Computed values

| crystal | symmetry | case | theory | remark | result |
|---|---|---|---|---|---|
| CuScTi₁₀O₂₂(001) surface | C2/m, No. 12 | - | r²SCAN+U | with the H2O split | E_ads(H₂O) on a metal or metalloid ion -1.19 eV |
| MoB2O6 | C2 | (001) surface, on: cation | r²SCAN+U | - | E_ads(H₂O) on a metal or metalloid ion -0.69 eV; E_ads(NH₃) on a metal or metalloid ion -1.15 eV; ΔΔE_ads(H₂O − NH₃) at a metal/metalloid ion site 0.46 eV |
| MoTeO₆(001) surface | P-1, No. 2 | - | r²SCAN+U | - | E_ads(H₂O) on a metal or metalloid ion -1.21 eV; E_ads(NH₃) on a metal or metalloid ion -1.55 eV; ΔΔE_ads(H₂O − NH₃) at a metal/metalloid ion site 0.34 eV |
| CaMn(BO₃)₂(10-14) surface | R-3, No. 148 | on: cation | DFT (r2SCAN) | with the H2O split | E_ads(H₂O) on a metal or metalloid ion -1.27 eV; ΔΔE_ads(H₂O − NH₃) at a metal/metalloid ion site 0.35 eV |
| PdGeTeO₆(0001) surface | P312, No. 149 | on: cation | DFT (r2SCAN) | - | E_ads(H₂O) on a metal or metalloid ion -1.21 eV; E_ads(NH₃) on a metal or metalloid ion -1.52 eV; ΔΔE_ads(H₂O − NH₃) at a metal/metalloid ion site 0.32 eV |
| Ti₂O₃(130) surface | Immm, No. 71 | on: cation | r²SCAN+U | with the H2O split | E_ads(H₂O) on a metal or metalloid ion -0.96 eV; ΔΔE_ads(CO − H₂O) at a metal/metalloid ion site 0.04 eV |
| Cu3VO4 | Pmn21 | (010) surface | r²SCAN+U | - | E_ads(H₂O) on a metal or metalloid ion -0.45 eV; E_ads(NH₃) on a metal or metalloid ion -0.68 eV; ΔΔE_ads(H₂O − NH₃) at a metal/metalloid ion site 0.23 eV |
| thenardite-type Ag₂SO₄(001) surface | - | on: cation | DFT (r2SCAN) | - | E_ads(H₂O) on a metal or metalloid ion -0.88 eV; E_ads(NH₃) on a metal or metalloid ion -1.14 eV; ΔΔE_ads(H₂O − NH₃) at a metal/metalloid ion site 0.26 eV |